Calculated properties

We ran r2SCAN+rVV10 on (0001)-oriented wurtzite Zn$_{0.67}$Mg$_{0.33}$O between short-circuited silicon-terminated CoSi$_2$(111) electrodes (8 cation planes thick, ordered alloy with zigzag chains of the rarer cation, fluorite-type CoSi2 strained to fit the film, single domain) (remark: the same calculation in HSE06 missed its lab check; an electrode reconstructed; an interface reacted; a band edge is near the Fermi level in r2SCAN+rVV10, so carriers may spill into the film) and found that its Schottky barrier for electrons Φ$_{Bn}$ (P away from the contact) is -0.27 eV, its Schottky barrier for electrons Φ$_{Bn}$ (P toward the contact) is 0.16 eV, its p-type SBH (polarization away from the interface) is 2.40 eV and its E$_F$ − E$_V$ at the interface that the polarisation points towards is 1.98 eV. When (001)-oriented polar orthorhombic ZrO$_2$ (space group Pca2_1) between short-circuited (110)-oriented tungsten electrodes (8 cation planes thick, bcc W strained to fit the film, abrupt single-domain model, polarization counted from cubic fluorite, with 1/2 F added for each outermost cation at its top interface, polarized away from the top interface) is calculated with RPBE on r2SCAN+rVV10 geometries (remark: the same calculation in HSE06 missed its lab check), the Schottky barrier for electrons Φ$_{Bn}$ (P away from the contact) is 1.11 eV, the Schottky barrier for electrons Φ$_{Bn}$ (P toward the contact) is 1.67 eV, the p-type SBH (polarization away from the interface) is 2.84 eV and the E$_F$ − E$_V$ at the interface that the polarisation points towards is 2.28 eV. When (001)-oriented polar orthorhombic Hf$_{0.5}$Zr$_{0.5}$O$_2$ (space group Pca2_1) between short-circuited (110)-oriented palladium electrodes (8-cation-layer film, cation-ordered, fcc Pd electrodes strained to the film's lattice, monodomain, sharp interfaces, polarization referenced to the cubic fluorite phase) is calculated with spin-polarized r2SCAN+rVV10 on geometries relaxed without spin (remark: the same calculation in HSE06 missed its lab check; an electrode reconstructed), the Schottky barrier for electrons Φ$_{Bn}$ (P away from the contact) is 2.53 eV, the Schottky barrier for electrons Φ$_{Bn}$ (P toward the contact) is 3.01 eV, the p-type SBH (polarization away from the interface) is 2.07 eV and the E$_F$ − E$_V$ at the interface that the polarisation points towards is 1.60 eV. When a wurtzite Al$_{0.67}$Sc$_{0.33}$N(0001) thin-film capacitor with its top and bottom Pd(110) electrodes shorted together (film: 8 cation layers, single domain, alloy ordering: zigzag minority-cation chains, electrodes: FCC Pd strained to film, interfaces: abrupt) is calculated with LDA on r2SCAN+rVV10 geometries (remark: the same calculation in HSE06 missed its lab check; the electrode is strained by up to 5.6%; an electrode reconstructed), the Schottky barrier for electrons Φ$_{Bn}$ (P away from the contact) is 1.83 eV, the Schottky barrier for electrons Φ$_{Bn}$ (P toward the contact) is 1.12 eV, the p-type SBH (polarization away from the interface) is 0.67 eV and the E$_F$ − E$_V$ at the interface that the polarisation points towards is 1.38 eV. When a shorted capacitor of tetragonal (P4mm) KNbO3 (001) between VN(001) electrodes (16 cation planes thick, ending in NbO2 below and KO above, rock-salt VN strained to fit the film, started as one domain, polarized away from the top interface) is calculated with HSE06 band edges on the r2SCAN+rVV10 line-up (remark: this method missed its lab check; sensitive to the k-mesh; carriers spilled into the film in r2SCAN+rVV10, so barriers and fields reflect a pinned band edge, not the interface), the Schottky barrier for electrons Φ$_{Bn}$ (P away from the contact) is -0.26 eV, the Schottky barrier for electrons Φ$_{Bn}$ (P toward the contact) is -0.05 eV, the p-type SBH (polarization away from the interface) is 3.17 eV and the E$_F$ − E$_V$ at the interface that the polarisation points towards is 2.96 eV. We ran HSE06 band edges on the r2SCAN+rVV10 line-up on a shorted capacitor of polar (Pca21) Hf0.5Zr0.5O2 (001) between Mo(110) electrodes (8 cation planes thick, ordered alloy, bcc Mo strained to fit the film, abrupt single-domain model, polarization counted from cubic fluorite, with Ta in place of the metal of the electrode's first plane at its top interface, polarized away from the top interface) (remark: this method missed its lab check) and found that its Schottky barrier for electrons Φ$_{Bn}$ (P away from the contact) is 1.72 eV, its Schottky barrier for electrons Φ$_{Bn}$ (P toward the contact) is 1.91 eV, its p-type SBH (polarization away from the interface) is 4.05 eV and its E$_F$ − E$_V$ at the interface that the polarisation points towards is 3.86 eV. When a shorted capacitor of polar (Pca21) Hf0.5Zr0.5O2 (111) between Pt(111) electrodes (6 cation planes thick, ordered alloy, fcc Pt strained to fit the film, abrupt single-domain model, polarization counted from cubic fluorite, with Nb in place of all the outermost cations and 1/2 O added for each outermost cation at its top interface, polarized toward the top interface) is calculated with PBEsol on r2SCAN+rVV10 geometries (remark: the same calculation in HSE06 missed its lab check; an electrode reconstructed; rough, as the potential in the film isn't linear; the film became distorted at an interface), the Schottky barrier for electrons Φ$_{Bn}$ (P away from the contact) is 2.17 eV, the Schottky barrier for electrons Φ$_{Bn}$ (P toward the contact) is 1.69 eV, the p-type SBH (polarization away from the interface) is 1.90 eV and the E$_F$ − E$_V$ at the interface that the polarisation points towards is 2.37 eV. When a wurtzite Zn$_{0.67}$Mg$_{0.33}$O(0001) thin-film capacitor with its top and bottom Rh(111) electrodes shorted together (film: 8 cation layers, single domain, alloy ordering: zigzag minority-cation chains, electrodes: FCC Rh strained to film, interfaces: abrupt) is calculated with RPBE on r2SCAN+rVV10 geometries (remark: the same calculation in HSE06 missed its lab check; a band edge is near the Fermi level in r2SCAN+rVV10, so carriers may spill into the film), the Schottky barrier for electrons Φ$_{Bn}$ (P away from the contact) is 0.11 eV, the Schottky barrier for electrons Φ$_{Bn}$ (P toward the contact) is 0.67 eV, the p-type SBH (polarization away from the interface) is 1.72 eV and the E$_F$ − E$_V$ at the interface that the polarisation points towards is 1.16 eV. We ran PBEsol with a finer k-mesh on r2SCAN+rVV10 geometries on (001)-oriented polar orthorhombic HfO$_2$ (space group Pca2_1) between short-circuited hafnium-terminated HfN(111) electrodes (8-cation-layer film, NaCl-type HfN coherently strained to it, single domain, atomically abrupt interfaces, cubic fluorite as the polarization reference) (remark: the same calculation in HSE06 missed its lab check; the electrode is strained by up to 5.8%) and found that its Schottky barrier for electrons Φ$_{Bn}$ (P away from the contact) is 0.92 eV, its Schottky barrier for electrons Φ$_{Bn}$ (P toward the contact) is 1.62 eV, its p-type SBH (polarization away from the interface) is 3.50 eV and its E$_F$ − E$_V$ at the interface that the polarisation points towards is 2.80 eV. We ran PBEsol on r2SCAN+rVV10 geometries on (001)-oriented polar orthorhombic ZrO$_2$ (space group Pca2_1) between short-circuited titanium-terminated TiN(111) electrodes (8 cation planes thick, rock-salt TiN strained to fit the film, abrupt single-domain model, polarization counted from cubic fluorite, with 1/2 H added for each outermost cation at its top interface, polarized toward the top interface) (remark: the same calculation in HSE06 missed its lab check) and found that its Schottky barrier for electrons Φ$_{Bn}$ (P away from the contact) is 0.78 eV, its Schottky barrier for electrons Φ$_{Bn}$ (P toward the contact) is 0.52 eV, its p-type SBH (polarization away from the interface) is 3.08 eV and its E$_F$ − E$_V$ at the interface that the polarisation points towards is 3.33 eV. We ran PBEsol with a finer k-mesh on r2SCAN+rVV10 geometries on a wurtzite ZnO(0001) capacitor with shorted RuAl(110) electrodes (8 cation layers, CsCl-type RuAl pseudomorphic to the film, single ferroelectric domain, abrupt junctions) (remark: the same calculation in HSE06 missed its lab check; the electrode is strained by up to 6.2%; an electrode reconstructed; carriers spilled into the film in r2SCAN+rVV10, so barriers and fields reflect a pinned band edge, not the interface) and found that its Schottky barrier for electrons Φ$_{Bn}$ (P away from the contact) is -1.00 eV, its Schottky barrier for electrons Φ$_{Bn}$ (P toward the contact) is 0.00 eV, its p-type SBH (polarization away from the interface) is 1.70 eV and its E$_F$ − E$_V$ at the interface that the polarisation points towards is 0.70 eV. When a shorted MFM stack of RuAl(110)/o-Hf$_{0.5}$Zr$_{0.5}$O$_2$(001) (Pca21)/RuAl(110) (8 cation planes thick, ordered alloy, CsCl-type RuAl strained to fit the film, abrupt single-domain model, polarization counted from cubic fluorite, with 1 O removed for each outermost cation at its top interface, polarized away from the top interface) is calculated with PBEsol on r2SCAN+rVV10 geometries (remark: the same calculation in HSE06 missed its lab check), the Schottky barrier for electrons Φ$_{Bn}$ (P away from the contact) is 1.25 eV, the Schottky barrier for electrons Φ$_{Bn}$ (P toward the contact) is 1.52 eV, the p-type SBH (polarization away from the interface) is 2.81 eV and the E$_F$ − E$_V$ at the interface that the polarisation points towards is 2.54 eV. When a wurtzite Al$_{0.67}$Sc$_{0.33}$N(0001) thin-film capacitor with its top and bottom Pt(111) electrodes shorted together (8-cation-plane film, zigzag-chain ordered alloy, fcc Pt electrodes strained in-plane to match the film, sharp interfaces, single domain, Al monolayer in place of the interfacial Pt plane of the top electrode, P directed away from the top interface) is calculated with RPBE on r2SCAN+rVV10 geometries (remark: the same calculation in HSE06 missed its lab check; an electrode reconstructed), the Schottky barrier for electrons Φ$_{Bn}$ (P away from the contact) is 1.92 eV, the Schottky barrier for electrons Φ$_{Bn}$ (P toward the contact) is 1.96 eV, the p-type SBH (polarization away from the interface) is 1.07 eV and the E$_F$ − E$_V$ at the interface that the polarisation points towards is 1.03 eV. When a short-circuited Rh(001)/PbZr$_{0.5}$Ti$_{0.5}$O$_3$(001)/Rh(001) capacitor with a tetragonal P4mm film (film of 17 cation planes with PbO ends, ordered alloy supercell, fcc Rh electrodes strained to match it, single polarization domain) is calculated with RPBE on r2SCAN+rVV10 geometries (remark: the same calculation in HSE06 missed its lab check; the electrode is strained by up to 6.0%; an interface reacted), the Schottky barrier for electrons Φ$_{Bn}$ (P away from the contact) is 1.05 eV, the Schottky barrier for electrons Φ$_{Bn}$ (P toward the contact) is 1.07 eV, the p-type SBH (polarization away from the interface) is 1.43 eV and the E$_F$ − E$_V$ at the interface that the polarisation points towards is 1.42 eV. We ran RPBE on r2SCAN+rVV10 geometries on a shorted capacitor of tetragonal (P4mm) PbTiO3 (001) between Ir(001) electrodes (16 cation planes thick, ending in TiO2 below and PbO above, fcc Ir strained to fit the film, abrupt single-domain model, polarized toward the top interface) (remark: the same calculation in HSE06 missed its lab check) and found that its Schottky barrier for electrons Φ$_{Bn}$ (P away from the contact) is 0.58 eV, its Schottky barrier for electrons Φ$_{Bn}$ (P toward the contact) is 0.82 eV, its p-type SBH (polarization away from the interface) is 1.22 eV and its E$_F$ − E$_V$ at the interface that the polarisation points towards is 0.98 eV. When (001)-oriented polar orthorhombic Hf$_{0.5}$Zr$_{0.5}$O$_2$ (space group Pca2_1) between short-circuited (110)-oriented tungsten electrodes (8 cation layers thick, ordered alloy, bcc W strained to match the film, abrupt single-domain model, polarization referenced to cubic fluorite, top interface with all outermost cations replaced by Sc and 1/2 O removed per outermost cation, polarization pointing away from that interface) is calculated with LDA on r2SCAN+rVV10 geometries (remark: the same calculation in HSE06 missed its lab check), the Schottky barrier for electrons Φ$_{Bn}$ (P away from the contact) is 2.02 eV, the Schottky barrier for electrons Φ$_{Bn}$ (P toward the contact) is 1.69 eV, the p-type SBH (polarization away from the interface) is 1.98 eV and the E$_F$ − E$_V$ at the interface that the polarisation points towards is 2.31 eV. When (001)-oriented polar orthorhombic Hf$_{0.5}$Zr$_{0.5}$O$_2$ (space group Pca2_1) between short-circuited titanium-terminated TiN(111) electrodes (8 cation planes thick, ordered alloy, rock-salt TiN strained to fit the film, abrupt single-domain model, polarization counted from cubic fluorite, with Nb in place of all the outermost cations and 1/2 O added for each outermost cation at its top interface, polarized toward the top interface) is calculated with TASK on r2SCAN+rVV10 geometries (remark: the same calculation in HSE06 missed its lab check), the Schottky barrier for electrons Φ$_{Bn}$ (P away from the contact) is 1.22 eV, the Schottky barrier for electrons Φ$_{Bn}$ (P toward the contact) is 1.63 eV, the p-type SBH (polarization away from the interface) is 4.13 eV and the E$_F$ − E$_V$ at the interface that the polarisation points towards is 3.72 eV. We ran PBEsol with a finer k-mesh on r2SCAN+rVV10 geometries on a short-circuited Cr(001)/PbZr$_{0.5}$Ti$_{0.5}$O$_3$(001)/Cr(001) capacitor with a tetragonal P4mm film (16 cation planes thick, ending in (Zr,Ti)O2 below and PbO above, ordered alloy, bcc Cr strained to fit the film, abrupt single-domain model, polarized away from the top interface) (remark: the same calculation in HSE06 missed its lab check; sensitive to spin; carriers spilled into the film in r2SCAN+rVV10, so barriers and fields reflect a pinned band edge, not the interface; electrons in the film probably pin an interface's barrier) and found that its Schottky barrier for electrons Φ$_{Bn}$ (P away from the contact) is 0.22 eV, its Schottky barrier for electrons Φ$_{Bn}$ (P toward the contact) is -0.02 eV, its p-type SBH (polarization away from the interface) is 2.18 eV and its E$_F$ − E$_V$ at the interface that the polarisation points towards is 2.42 eV. We ran PBEsol with a finer k-mesh on r2SCAN+rVV10 geometries on (111)-oriented polar orthorhombic Hf$_{0.5}$Zr$_{0.5}$O$_2$ (space group Pca2_1) between short-circuited (0001)-oriented ruthenium electrodes (6 cation planes thick, ordered alloy, hcp Ru strained to fit the film, abrupt single-domain model, polarization counted from cubic fluorite, with Ge in place of all the outermost cations at its top interface, polarized toward the top interface) (remark: the same calculation in HSE06 missed its lab check; the film became distorted at an interface) and found that its Schottky barrier for electrons Φ$_{Bn}$ (P away from the contact) is 1.57 eV, its Schottky barrier for electrons Φ$_{Bn}$ (P toward the contact) is 2.01 eV, its p-type SBH (polarization away from the interface) is 2.44 eV and its E$_F$ − E$_V$ at the interface that the polarisation points towards is 1.99 eV. When (111)-oriented polar orthorhombic HfO$_2$ (space group Pca2_1) between short-circuited (0001)-oriented ruthenium electrodes (6 cation planes thick, hcp Ru strained to fit the film, abrupt single-domain model, polarization counted from cubic fluorite, with 1/2 H added for each outermost cation at its top interface, polarized toward the top interface) is calculated with RPBE on r2SCAN+rVV10 geometries (remark: the same calculation in HSE06 missed its lab check), the Schottky barrier for electrons Φ$_{Bn}$ (P away from the contact) is 1.95 eV, the Schottky barrier for electrons Φ$_{Bn}$ (P toward the contact) is 2.07 eV, the p-type SBH (polarization away from the interface) is 2.61 eV and the E$_F$ − E$_V$ at the interface that the polarisation points towards is 2.50 eV. When (0001)-oriented wurtzite AlN between short-circuited titanium-terminated TiN(111) electrodes (8 cation planes thick, rock-salt TiN strained to fit the film, abrupt single-domain model, with 1/3 N removed for each outermost cation at its top interface, polarized away from the top interface) is calculated with RPBE on r2SCAN+rVV10 geometries (remark: the same calculation in HSE06 missed its lab check), the Schottky barrier for electrons Φ$_{Bn}$ (P away from the contact) is 0.95 eV, the Schottky barrier for electrons Φ$_{Bn}$ (P toward the contact) is 2.16 eV, the p-type SBH (polarization away from the interface) is 3.42 eV and the E$_F$ − E$_V$ at the interface that the polarisation points towards is 2.21 eV. When (0001)-oriented wurtzite-type Al$_{0.67}$Sc$_{0.33}$N between Ru(0001) electrodes at zero bias (8 cation planes thick, ordered alloy with zigzag chains of the rarer cation, hcp Ru strained to fit the film, abrupt single-domain model, with 2/3 N added for each outermost cation at its top interface, polarized away from the top interface) is calculated with TASK on r2SCAN+rVV10 geometries (remark: the same calculation in HSE06 missed its lab check), the Schottky barrier for electrons Φ$_{Bn}$ (P away from the contact) is 2.94 eV, the Schottky barrier for electrons Φ$_{Bn}$ (P toward the contact) is 2.02 eV, the p-type SBH (polarization away from the interface) is 0.83 eV and the E$_F$ − E$_V$ at the interface that the polarisation points towards is 1.75 eV. We ran RPBE on r2SCAN+rVV10 geometries on a shorted capacitor of wurtzite Al0.86Sc0.14N (0001) between Nb-ended NbN(111) electrodes (8 cation planes thick, ordered alloy with zigzag chains of the rarer cation, rock-salt NbN strained to fit the film, abrupt single-domain model) (remark: the same calculation in HSE06 missed its lab check) and found that its Schottky barrier for electrons Φ$_{Bn}$ (P away from the contact) is 0.97 eV, its Schottky barrier for electrons Φ$_{Bn}$ (P toward the contact) is 1.91 eV, its p-type SBH (polarization away from the interface) is 2.62 eV and its E$_F$ − E$_V$ at the interface that the polarisation points towards is 1.68 eV. We ran PBEsol on r2SCAN+rVV10 geometries on a short-circuited capacitor of monoclinic P21/c HfO$_2$ (001) between O-terminated RuO$_2$(100) electrodes (8 cation planes thick, clamped to the polar phase's lattice, twofold axis a along the polar phase's long axis, rutile RuO2 strained to fit the film, single domain) (remark: the same calculation in HSE06 missed its lab check; an electrode reconstructed; an interface reacted) and found that its electron barrier height averaged over both interfaces is 2.59 eV and its valence band offset to the electrode Fermi level, averaged over both interfaces is 1.47 eV. When a shorted capacitor of wurtzite Al0.67Sc0.33N (0001) between Ti-ended TiN(111) electrodes (8 cation planes thick, ordered alloy with zigzag chains of the rarer cation, rock-salt TiN strained to fit the film, single domain, with Mg in place of all the outermost cations at its top interface, polarized toward the top interface) is calculated with LDA on r2SCAN+rVV10 geometries (remark: the same calculation in HSE06 missed its lab check; the electrode is strained by up to 5.6%; an interface reacted), the Schottky barrier for electrons Φ$_{Bn}$ (P away from the contact) is 0.35 eV, the Schottky barrier for electrons Φ$_{Bn}$ (P toward the contact) is 0.85 eV, the p-type SBH (polarization away from the interface) is 2.36 eV and the E$_F$ − E$_V$ at the interface that the polarisation points towards is 1.86 eV. We ran PBEsol with a finer k-mesh on r2SCAN+rVV10 geometries on a shorted capacitor of polar (Pca21) Hf0.5Zr0.5O2 (001) between ZrN(110) electrodes (8 cation planes thick, ordered alloy, rock-salt ZrN strained to fit the film, abrupt single-domain model, polarization counted from cubic fluorite) (remark: the same calculation in HSE06 missed its lab check; the electrode is strained by up to 6.4%; an electrode reconstructed) and found that its Schottky barrier for electrons Φ$_{Bn}$ (P away from the contact) is 0.99 eV, its Schottky barrier for electrons Φ$_{Bn}$ (P toward the contact) is 0.70 eV, its p-type SBH (polarization away from the interface) is 3.05 eV and its E$_F$ − E$_V$ at the interface that the polarisation points towards is 3.33 eV. When a shorted capacitor of wurtzite Al0.75Y0.25N (0001) between Zr-ended ZrB2(0001) electrodes (8 cation planes thick, ordered alloy with zigzag chains of the rarer cation, AlB2-type ZrB2 strained to fit the film, abrupt single-domain model) is calculated with PBEsol on r2SCAN+rVV10 geometries (remark: the same calculation in HSE06 missed its lab check; the electrode is strained by up to 5.6%; carriers spilled into the film in r2SCAN+rVV10, so barriers and fields reflect a pinned band edge, not the interface), the Schottky barrier for electrons Φ$_{Bn}$ (P away from the contact) is -0.74 eV, the Schottky barrier for electrons Φ$_{Bn}$ (P toward the contact) is 1.19 eV, the p-type SBH (polarization away from the interface) is 3.45 eV and the E$_F$ − E$_V$ at the interface that the polarisation points towards is 1.52 eV. We ran PBEsol on r2SCAN+rVV10 geometries on a (001)-oriented LaNiO$_3$/P4mm-KNbO$_3$/LaNiO$_3$ heterostructure with LaO-terminated electrodes under short-circuit boundary conditions (17 cation planes thick, ending in NbO2, cubic perovskite LaNiO3 strained to fit the film, started as one domain, polarity named as it started) (remark: the same calculation in HSE06 missed its lab check; the film split into two opposed domains, so its polarization and field are only means; sensitive to the k-mesh; carriers spilled into the film in r2SCAN+rVV10, so barriers and fields reflect a pinned band edge, not the interface; rough, as the potential in the film isn't linear) and found that its Schottky barrier for electrons Φ$_{Bn}$ (P away from the contact) is -0.36 eV, its Schottky barrier for electrons Φ$_{Bn}$ (P toward the contact) is -0.40 eV, its p-type SBH (polarization away from the interface) is 1.89 eV and its E$_F$ − E$_V$ at the interface that the polarisation points towards is 1.94 eV. When (001)-oriented polar orthorhombic ZrO$_2$ (space group Pca2_1) between short-circuited (110)-oriented molybdenum electrodes (8 cation planes thick, bcc Mo strained to fit the film, abrupt single-domain model, polarization counted from cubic fluorite, with 1/2 O added and 1/2 H added for each outermost cation at its top interface, polarized away from the top interface) is calculated with LDA on r2SCAN+rVV10 geometries (remark: the same calculation in HSE06 missed its lab check), the Schottky barrier for electrons Φ$_{Bn}$ (P away from the contact) is 0.98 eV, the Schottky barrier for electrons Φ$_{Bn}$ (P toward the contact) is 1.11 eV, the p-type SBH (polarization away from the interface) is 2.82 eV and the E$_F$ − E$_V$ at the interface that the polarisation points towards is 2.69 eV. We ran RPBE on r2SCAN+rVV10 geometries on a polar orthorhombic Hf$_{0.5}$Zr$_{0.5}$O$_2$(001) thin film (space group Pca2_1) with silicon-terminated CoSi$_2$(001) top and bottom electrodes shorted together (8 cation planes thick, ordered alloy, fluorite-type CoSi2 strained to fit the film, abrupt single-domain model, polarization counted from cubic fluorite, with 1/2 O removed for each outermost cation at its top interface, polarized toward the top interface) (remark: the same calculation in HSE06 missed its lab check; the electrode is strained by up to 5.1%) and found that its Schottky barrier for electrons Φ$_{Bn}$ (P away from the contact) is 1.33 eV, its Schottky barrier for electrons Φ$_{Bn}$ (P toward the contact) is 1.16 eV, its p-type SBH (polarization away from the interface) is 2.80 eV and its E$_F$ − E$_V$ at the interface that the polarisation points towards is 2.97 eV. When a wurtzite Al$_{0.67}$Sc$_{0.33}$N(0001) thin-film capacitor with its top and bottom Mo(110) electrodes shorted together (8 cation planes thick, ordered alloy with zigzag chains of the rarer cation, at +2% biaxial strain, bcc Mo strained to fit the film, abrupt single-domain model) is calculated with LDA on r2SCAN+rVV10 geometries (remark: the same calculation in HSE06 missed its lab check; the electrode is strained by up to 5.7%), the Schottky barrier for electrons Φ$_{Bn}$ (P away from the contact) is 0.53 eV, the Schottky barrier for electrons Φ$_{Bn}$ (P toward the contact) is 0.73 eV, the p-type SBH (polarization away from the interface) is 1.79 eV and the E$_F$ − E$_V$ at the interface that the polarisation points towards is 1.59 eV. When a wurtzite Al$_{0.86}$B$_{0.14}$N(0001) capacitor with N-terminated MoN(0001) electrodes under short-circuit boundary conditions (film thickness: 8 cation planes, alloy order: zigzag minority-cation chains, electrodes: NiAs-type MoN strained to the film, interfaces: abrupt, single domain) is calculated with LDA on r2SCAN+rVV10 geometries (remark: the same calculation in HSE06 missed its lab check; the electrode is strained by up to 6.4%; an electrode reconstructed; sensitive to spin), the Schottky barrier for electrons Φ$_{Bn}$ (P away from the contact) is 3.92 eV, the Schottky barrier for electrons Φ$_{Bn}$ (P toward the contact) is 2.55 eV, the p-type SBH (polarization away from the interface) is 0.48 eV and the E$_F$ − E$_V$ at the interface that the polarisation points towards is 1.84 eV.